Calculated properties

We ran vdW-DF-C09 on a (001) slab of lanthanum yttrium oxide LaYO3 in #12 (22.9 Å thick film) and found that its E_vac − E_CBM is 1.35 eV.
We ran GGA-PBE on a (11-20) slab of beryllium zinc oxide BeZnO2 in #156 (5.9 Å thick film) and found that its E_vac − E_CBM is 3.57 eV.
We ran GGA-PBEsol on a (11-20)-oriented 15R-ZnS surface (5.7 Å thick film) and found that its E_vac − E_CBM is 3.48 eV. In experiments on ZnS (phase not stated), the electron affinity is 3.9 eV (300 K).
We ran r²SCAN on a (010)-oriented BaPI surface in #9 (7.6 Å thick film) (remark: doubtful: the cells may differ in a second way, such as a distortion that only some of them made, so their differences needn't come from the stated change) and found that its E_vac − E_CBM is 3.88 eV.
We ran RPBE on the (11-20) surface of Rb2SnF6 in P-3m1 (9.3 Å film) and found that its E_vac − E_CBM is 3.02 eV.
We ran GGA-PBE on a (11-20) slab of indium aluminum nitride InAlN2 in #156 (8.3 Å thick film) and found that its E_vac − E_CBM is 4.33 eV.
We ran GGA-PBEsol on a (001) slab of galena (PbS) (14.7 Å thick film) and found that its E_vac − E_CBM is 3.63 eV. As measured, PbS (Fm-3m) has an electron affinity of 4.6 eV (300 K).
We ran PBE0@PBE on a (001) slab of magnesium zinc oxide MgZnO2 in #141 (4.3 Å thick film) and found that its E_vac − E_CBM is 2.62 eV.
When a (11-20)-oriented YInTeSe surface in #160 (4.2 Å thick film) is calculated with AM05, the E_vac − E_CBM is 3.02 eV.
When a 2D sheet of Ga2SeS is calculated with revTPSS, the E_vac − E_CBM is 3.63 eV.
We ran r²SCAN+D3(BJ) on a (110)-oriented chalcopyrite CuInS2 surface (7.9 Å thick film) and found that its E_vac − E_CBM is 4.36 eV. As measured, CuInS2 (chalcopyrite, I-42d) has an electron affinity of 4.04 eV.
When the (11-20) surface of CaGaGeH in P3m1 (8.3 Å film) is calculated with DFT-LDA, the E_vac − E_CBM is 3.63 eV.